Calculations on a pair of substitutional Al and Si atoms on the Cu sublattice of Cu [Fm-3m] (108-atom host supercell) with r2SCAN (remark: this method missed its lab check on indium's pairs in Cu and Ag; may not be converged with the k-mesh) yield an E_b of the most stable configuration found (E_b > 0 for attraction) of -0.002 eV.